Computed values

formula	case	functional	remark	result
wurtzite GaN	complex of a Fe dopant on a Ga site and a B dopant on a Ga site ($\mathrm{Fe_{Ga}}$–$\mathrm{B_{Ga}}$), charge 0, C1 symmetry, local vibrational mode: the 5th highest of 7, in a phonon gap	r2SCAN meta-GGA	its lab check passed, but had no case like this	isotope shift of the harmonic wavenumber (¹⁰B in place of ¹¹B at the defect's B) 4.3 cm-1
ferroelectric orthorhombic HfO$_{2}$	complex of a Si dopant on a Hf site and an Al dopant on a Hf site ($\mathrm{Si_{Hf}}$–$\mathrm{Al_{Hf}}$), charge -1, C1 symmetry, local vibrational mode: the 2nd highest of 3, mainly a stretch of O-Si	r2SCAN meta-GGA	its lab check passed, but had no case like this	isotope shift of the harmonic wavenumber (³⁰Si in place of ²⁸Si at the defect's Si) -4.5 cm-1; isotope shift of the harmonic wavenumber (¹⁸O in place of ¹⁶O at an O 1.66 Å from the defect's Si) -30.0 cm-1